Ag$_{3}$S$_{2}$SbSe$_{2}$ (C2, no. 5), sulfur-site tellurium, 1 in 8 by HSE06 -> theoretical HOMO-LUMO energy gap ΔE$_{HL}$ 0.769 eV
As$_{2}$Ga$_{3}$In$_{3}$P$_{4}$ (Pmm2, no. 25), neutral arsenic monovacancy (next to 2 Ga and 2 In), 24-atom cell by r2SCAN -> theoretical HOMO-LUMO energy gap ΔE$_{HL}$ 0.000 eV
yttrium scandium oxide (YScO$_{2}$) (R$\bar{3}$m, no. 166), scandium-site vanadium, 1 in 7 by HSE06 (remark: doubtful: the moment doesn't fit the electron count, so bands are partly filled on this k-mesh) -> theoretical HOMO-LUMO energy gap ΔE$_{HL}$ 0.000 eV, total spin moment per cell 1.75 μ_B, max. atomic spin moment m$_{s}$ 1.804 μ_B
Ga$_{3}$In$_{12}$N$_{14}$Si (I$\bar{4}$, no. 82) by r2SCAN+D4 -> theoretical HOMO-LUMO energy gap ΔE$_{HL}$ 0.000 eV
24R-carborundum, silicon-site beryllium (site 4 of 8), 12.5% Be by HSE06 -> theoretical HOMO-LUMO energy gap ΔE$_{HL}$ 0.000 eV
As$_{2}$Ge$_{2}$Te$_{5}$ (P$\bar{3}$m1, no. 164), germanium-site chromium, 1 in 8 by r2SCAN+rVV10 -> theoretical HOMO-LUMO energy gap ΔE$_{HL}$ 0.000 eV
AsGa$_{2}$In$_{2}$Sb$_{3}$ (Pm, no. 6), indium-site germanium (site 2 of 2), 1 in 8 by r2SCAN+rVV10 -> theoretical HOMO-LUMO energy gap ΔE$_{HL}$ 0.000 eV
trigonal CsFeMo2O8 (P-3), neutral vacancy on the O sublattice (4-fold site), 36-atom cell by DD-RSH-CAM (remark: not the ground state) -> theoretical HOMO-LUMO energy gap ΔE$_{HL}$ 2.498 eV, max. atomic spin moment m$_{s}$ 4.445 μ_B
intermetallic RbSnBi (P6$_{3}$mc, no. 186), rubidium-site barium, 1 in 8 by PBEsol -> theoretical HOMO-LUMO energy gap ΔE$_{HL}$ 0.000 eV
Ba2UMnO6 (Fm-3m), W substituting for U, 1 in 4 by PBEsol+SOC (remark: doubtful: the moment doesn't fit the electron count, so bands are partly filled on this k-mesh) -> theoretical HOMO-LUMO energy gap ΔE$_{HL}$ 0.000 eV
SbBrCl3 (P1), S substituting for Br (site 1 of 2), 1 in 6 by HSE06+D3(BJ) -> theoretical HOMO-LUMO energy gap ΔE$_{HL}$ 1.968 eV, total spin moment per cell 1 μ_B, max. atomic spin moment m$_{s}$ 0.659 μ_B
C$_{2}$Se$_{2}$Ti$_{3}$Zr (P3m1, no. 156) by PBE0 -> theoretical HOMO-LUMO energy gap ΔE$_{HL}$ 0.000 eV
quicksilver (P6$_{3}$/mmc, no. 194), cadmium at a substitutional site (site 1 of 2), 2.78% Cd by HSE06 -> theoretical HOMO-LUMO energy gap ΔE$_{HL}$ 0.000 eV
Mo$_{2}$Se$_{3}$Te (R3m, no. 160), neutral selenium monovacancy (site 1 of 3), 24-atom cell by r2SCAN+rVV10 -> theoretical HOMO-LUMO energy gap ΔE$_{HL}$ 0.175 eV
Mo2SeTe3 (P1), Cl substituting for Se (site 1 of 2), 1 in 4 by HSE06 -> theoretical HOMO-LUMO energy gap ΔE$_{HL}$ 0.000 eV, total spin moment per cell 1 μ_B, max. atomic spin moment m$_{s}$ 0.558 μ_B
manganese bismuth vanadium oxide (MnBiVO$_{5}$) (P$\bar{1}$, no. 2), vanadium-site tungsten, 1 in 4 by r2SCAN -> theoretical HOMO-LUMO energy gap ΔE$_{HL}$ 0.388 eV
In4TeSe2S (Pm), neutral In-on-Te antisite (site 1 of 2), 32-atom cell by r2SCAN+D3(BJ) -> theoretical HOMO-LUMO energy gap ΔE$_{HL}$ 0.000 eV
GeSiSn$_{2}$ (I2$_{1}$2$_{1}$2$_{1}$, no. 24), tin-site phosphorus (next to 2 Ge and 2 Sn), 1 in 16 by HSE06 -> theoretical HOMO-LUMO energy gap ΔE$_{HL}$ 0.000 eV
CdSnAs2 (P-4m2), Si substituting for As, 1 in 16 by HSE06 (remark: doubtful: the cell isn't fully relaxed) -> theoretical HOMO-LUMO energy gap ΔE$_{HL}$ 0.000 eV
barium lanthanum silver sulfide (BaLaAgS$_{3}$) (C2/m, no. 12), neutral barium on the lanthanum site, 36-atom cell by HSE06 -> theoretical HOMO-LUMO energy gap ΔE$_{HL}$ 0.000 eV
N$_{8}$ReSi$_{5}$ (P1, no. 1), close pair by PBEsol -> theoretical HOMO-LUMO energy gap ΔE$_{HL}$ 0.461 eV
strontium manganese fluoride (SrMnF$_{5}$) (C2/c, no. 15), fluorine-site bromine (site 1 of 3), 1 in 20 by HISS (remark: not the ground state) -> theoretical HOMO-LUMO energy gap ΔE$_{HL}$ 3.896 eV, total spin moment per cell 16 μ_B, max. atomic spin moment m$_{s}$ 3.456 μ_B
KTiPSe5 (P-1), neutral K interstitial, 32-atom cell by HSE06 -> theoretical HOMO-LUMO energy gap ΔE$_{HL}$ 1.354 eV
Sn2TiO4 (P42/mbc), Ta substituting for Ti, 1 in 4 by DD-RSH-CAM -> theoretical HOMO-LUMO energy gap ΔE$_{HL}$ 1.928 eV, total spin moment per cell 1 μ_B, max. atomic spin moment m$_{s}$ 0.730 μ_B
BSc$_{3}$Sn (Pm$\bar{3}$m, no. 221), boron-site carbon, 12.5% C by r2SCAN+rVV10 -> theoretical HOMO-LUMO energy gap ΔE$_{HL}$ 0.000 eV
chalcopyrite ZnGeAs2 (I-42d), Cl substituting for As, 1 in 16 by r2SCAN -> theoretical HOMO-LUMO energy gap ΔE$_{HL}$ 0.000 eV
1T-HfS2 (P-3m1), Ge substituting for S, 5.56% Ge by r2SCAN+D3(BJ) (remark: doubtful: the moment doesn't fit the electron count, so bands are partly filled on this k-mesh) -> theoretical HOMO-LUMO energy gap ΔE$_{HL}$ 0.000 eV
thallium mercury indium chloride (TlHgInCl$_{6}$) (P312, no. 149), neutral chlorine self-interstitial, 27-atom cell by sX-LDA -> theoretical HOMO-LUMO energy gap ΔE$_{HL}$ 2.312 eV, total spin moment per cell 1 μ_B, max. atomic spin moment m$_{s}$ 0.601 μ_B
InAlSb2 (R3m), Si substituting for Al (site 2 of 2), 1 in 8 by r2SCAN+rVV10 -> theoretical HOMO-LUMO energy gap ΔE$_{HL}$ 0.000 eV
francium zinc telluride (Fr$_{2}$ZnTe$_{2}$) (C2/c, no. 15), tellurium-site bismuth, 1 in 12 by HSE06 -> theoretical HOMO-LUMO energy gap ΔE$_{HL}$ 1.020 eV, total spin moment per cell 1 μ_B, max. atomic spin moment m$_{s}$ 0.348 μ_B
alpha-CuH$_{4}$O$_{4}$P$_{2}$, neutral oxygen monovacancy (site 2 of 2), 44-atom cell by HISS -> theoretical HOMO-LUMO energy gap ΔE$_{HL}$ 3.935 eV, total spin moment per cell 4 μ_B, max. atomic spin moment m$_{s}$ 0.821 μ_B
scandium nickel chloride (Sc$_{7}$NiCl$_{12}$) (R$\bar{3}$, no. 148), neutral scandium monovacancy (next to 5 Cl and 1 Ni), 40-atom cell by PBEsol -> theoretical HOMO-LUMO energy gap ΔE$_{HL}$ 0.000 eV